| Formula | Symmetry | Functional | Isochoric specific heat capacity (298 K) [J/(g K)] |
|---|---|---|---|
| NiAuF6 | R-3 | r²SCAN+U | 0.454 |
| trigonal In2Mg2Se4S | P-3m1, No. 164 | r²SCAN+rVV10 | 0.338 |
| orthorhombic CoNaRb2F6 | Immm, No. 71 | r²SCAN+U | 0.607 |
| tetragonal Sn2Zn2BaO7 | I4/mmm, No. 139 | r2SCAN | 0.395 |